DFT results

Q: What does rev-vdW-DF2 give for CaSbS3 in R-3, No. 148?
A: The effective mass of electrons is 0.84 m_e.

Q: What does DFT (PBEsol) give for hexagonal germanium oxide?
A: The effective mass of electrons is 0.40 m_e.

Task: estimate the WC result for NaAgMnH6 in F-43m, No. 216 (remark: doubtful).
Answer: effective mass of electrons 1.07 m_e

Task: estimate the r²SCAN+D3(BJ) result for C2H4N2Te2 in P2_1/c, No. 14.
Answer: effective mass of electrons 1.05 m_e

Task: estimate the GFN1-xTB (tight binding) result for ordered Sn0.5Si2.5N4 in Pm, No. 6 (under +2.25% shear between [010] and [001]) (remark: doubtful).
Answer: effective mass of electrons 1.20 m_e

Task: estimate the mBEEF result for Bi2ScS4Cl in C2/m, No. 12 (P = 1.5 GPa).
Answer: effective mass of electrons 0.30 m_e

Q: What does r²SCAN+D4 give for fluorine in R-3m, No. 166 (P = 6 GPa)?
A: The effective mass of electrons is 1.27 m_e.

Q: What does r²SCAN+rVV10 give for elpasolite Cs2NaYbF6?
A: The effective mass of electrons is 0.44 m_e.